Computed values

Formula, System, Theory, Remark, Result
clean W(110), "ordered monolayer of the phosphonic acid C6H7O3P (R-PO(OH)2 → RPO3* + H2, R = phenyl)", optB88-vdW on rev-vdW-DF2 geometries, this kind of calculation missed its lab check, "grafting density σ with minimum energy per molecule (σ = 3.54, 4.04 or 4.72) 4.72 molecules/nm²"
pristine Cu₂O(111), "ordered monolayer of the amine C6H7N (R-NH2 → RNH2*, R = phenyl)", rev-vdW-DF2, "this kind of calculation missed its lab check; a non-stoichiometric surface may be more stable; at one density or more, not every molecule is bonded to the surface; at one density or more, includes a rearrangement of the surface", grafting density that minimizes the energy per molecule (candidates 3.23 and 4.84) 3.23 molecules/nm²
bare monoclinic HfO2(-111), "ordered monolayer of the alcohol C4H10O (R-OH → RO* + H*, R = butyl, H* on a surface anion)", BEEF-vdW on rev-vdW-DF2 geometries, "this kind of calculation missed its lab check; at one density or more, protons moved, so the layer isn't quite the equation's product", grafting density that minimizes the energy per molecule (candidates 2.29 and 4.58) 2.29 molecules/nm²
clean Cu(111), "ordered monolayer of the alcohol C8H18O (R-OH → RO* + ½ H2, R = octyl)", optB88-vdW on rev-vdW-DF2 geometries, this kind of calculation missed its lab check, "grafting density σ with minimum energy per molecule (σ = 3.64, 4.55 or 5.21) 3.64 molecules/nm²"
clean Ag(111), "ordered monolayer of the carboxylic acid C5H10O2 (R-COOH → RCOO* + ½ H2, R = butyl)", optB88-vdW on rev-vdW-DF2 geometries, this kind of calculation missed its lab check, "grafting density σ with minimum energy per molecule (σ = 3.97, 4.63 or 5.56) 3.97 molecules/nm²"
clean Mo(110), "ordered monolayer of the amine C10H6F17N (R-NH2 → RNH2*, R = 1H,1H,2H,2H-perfluorodecyl)", optB88-vdW on rev-vdW-DF2 geometries, this kind of calculation missed its lab check, "grafting density σ with minimum energy per molecule (σ = 2.38, 2.86 or 3.58) 2.86 molecules/nm²"
pristine (101) face of TiO₂ in the anatase structure, "ordered monolayer of the thiol C18H38S (R-SH → RS* + H*, R = octadecyl, H* on a surface anion)", r²SCAN+rVV10 on rev-vdW-DF2 geometries, "this kind of calculation missed its lab check; at one density or more, not every molecule is bonded to the surface; at one density or more, protons moved, so the layer isn't quite the equation's product", "grafting density σ with minimum energy per molecule (σ = 2.58, 3.45 or 5.17) 2.58 molecules/nm²"
"Al₂O₃(0001) (α phase, clean surface)", "ordered monolayer of the phosphonic acid C11H25O3P (R-PO(OH)2 → RPO3H* + H*, R = undecyl, H* on a surface anion)", optB88-vdW on rev-vdW-DF2 geometries, "this kind of calculation missed its lab check; at one density or more, protons moved, so the layer isn't quite the equation's product; at one density or more, includes a rearrangement of the surface", "grafting density σ with minimum energy per molecule (σ = 2.56, 3.41 or 5.11) 2.56 molecules/nm²"